DFT results

willemite-II Si3N4 [I-43d]
functional: DFT (PBE)
bulk modulus B0: 252 GPa
experiment: Si3N4 (phase not stated): bulk modulus 235 GPa (ceramic)

BeO [P42/mnm], +1% biaxial strain in the (001) plane
functional: DFT (PBE)
total (electronic + ionic) dielectric constant: 7.3
experiment: unstrained BeO (P63mc): static permittivity 6.5 (298 K)

ordered W0.75Mo0.25O3 [P4], +1.5% biaxial strain in the (001) plane, other dimensions held
functional: HSE06@PBE
calculated bandgap: 1.77 eV

KCuH3 [I4/mcm], -1.2% uniaxial strain along [110]
functional: DFT (PBEsol)
cell length a: 5.661 Å
unit-cell edge length c: 6.956 Å
density: 3.149 g cm⁻³
shortest center-to-vertex distance in the K coordination polyhedron: 2.672 Å
maximum first-shell bond length around potassium: 2.831 Å
⟨ε⊥⟩: 0.682 %